cubic Y2O3 (Ia-3), Cu on Y's site, charge +2, spin 1, on the Y site with 6 O at a mean 2.28 Å, about C1 symmetry
functional: r2SCAN on HSE06 geometries
remark: a lower, rearranged state exists
integrated spin density summed over all Cu sites: 0.02 electrons
integrated spin density summed over all O sites: 2.02 electrons
integrated spin density summed over all Y sites: -0.04 electrons